Calculated properties

| crystal | symmetry | system | method | maximum distance from Ca to its first-shell neighbors [Å] | average transverse strain [%] |
|---|---|---|---|---|---|
| Ca<sub>2</sub>SiO<sub>4</sub> | P2<sub>1</sub>/c | -4.5% strain applied along the [100] axis | DFT-PBEsol | 2.635 | 1.569 |